crystal, space group, system, functional, remark, result, experiment
monoclinic ordered Si₀.₅Ge₀.₅, "Pm, No. 6", "V_Ge⁰ (site 1 of 8), simulation box of 32 atoms", GFN1-xTB (tight binding), -, computed gap between filled and empty levels 0.000 eV, -
orthorhombic CoB (cobalt monoboride), "Pnma, No. 62", "(001)-oriented surface, thickness t = 5.8 Å", DFT (PBEsol), -, mean distance to the nearest neighbour 1.882 Å; distance between the film's outermost nuclei 4.556 Å; shortest distance between two atoms 1.724 Å, -
monoclinic NbSb₂ (niobium diantimonide), "C2/m, No. 12", "(010)-oriented surface, thickness t = 5.4 Å", DFT (PBEsol), -, density of states within about 0.2 eV of the Fermi level 0.733 states/eV per atom, -
ordered Hf₀.₅Zr₀.₅TaSe₄, -, sheet, PET-OMat-S (machine-learned potential), -, formation energy -1.05 eV per atom, -
rock-salt titanium nitride, -, "In_Ti, site fraction 1/16", DFT (PBEsol), -, lattice constant a 4.240 Å; mean distance from the doped site to its 6 nearest neighbours 2.188 Å; change in volume per atom 2.444 %, -
rhombohedral ordered Mg₀.₂Zn₀.₈S₀.₈Se₀.₂(11-20) slab, "R3m, No. 160", thickness t = 3.9 Å, PBEsol+D3, -, electron affinity 2.81 eV, -
monoclinic ordered CdSe₀.₅Te₀.₅, "P2, No. 3", -, HSE06@PBE, -, computed widest gap near the Fermi level 1.240 eV; computed gap between filled and empty levels 1.240 eV, -
PtSn4-type IrSn₄(110) slab, -, thickness t = 11.3 Å, RPBE, doubtful: it includes the strain energy of another functional's geometry, surface energy 0.64 J/m², -
cubic magnesium germanide(111) slab, -, thickness t = 14.7 Å, HSE06@PBE, -, computed smallest direct gap 1.379 eV, "bulk Mg2Ge (antifluorite, Fm-3m): smallest direct gap = 1.64 eV (E0 transition at k = 0, tentative assignment, electroreflectance)"
tetragonal CoCuAl₂(110) slab, "P4/mmm, No. 123", thickness t = 10.2 Å, DFT (PBE), -, magnetic moment 0.11 μB per atom, -
cubic ordered Si₀.₁₂₅Ge₀.₈₇₅, "P-43m, No. 215", -, DFT (r2SCAN), -, volume 22.5 Å³ per atom, -
TaMoSSe3, P3m1, "neutral Ta vacancy, 24-atom cell", r2SCAN+rVV10, -, density of states within about 0.4 eV of the Fermi level 0.229 states/eV per atom, -
rhombohedral Li₄NCl(11-20) slab, "R-3m, No. 166", thickness t = 7.2 Å, DFT-LDA, doubtful: it includes the strain energy of another functional's geometry, surface energy 0.66 J/m², -
rhombohedral ordered In₀.₄Ga₀.₆P, "R3m, No. 160", -, DFT-LDA, doubtful: it includes the strain energy of another functional's geometry, formation energy -0.28 eV per atom, -
Ru2Si, Pnma, "(001) surface, 3.7 Å film", DFT (PBEsol), -, surface energy 2.78 J/m², -
monoclinic ordered SnSe₁.₂₅S₀.₇₅, "Cm, No. 8", "N_S (site 1 of 3), site fraction 1/6", DFT (PBEsol), -, computed gap between filled and empty levels 0.000 eV, -